{"compound": "cubic TiS₂", "method": "DFT (r2SCAN)", "average Bader charge of Ti [e]": 1.87, "average Bader charge of S [e]": -0.93}